When near-interfacial H_i defect in an a-ZrO₂/a-Al₂O₃ stack (on the a-Al₂O₃ side, 0.6 Å from interface 1, bonds: 1 O at charge +1, 1 Al and 1 Zr at charge -1) is calculated with HISS (remark: one site in one model; shallow levels aren't counted), the stable defect charge at EF − EV = 0, with EV that of a-ZrO₂ is 1 e and the charge state of lowest formation energy at the conduction band minimum of amorphous ZrO₂ is -1 e.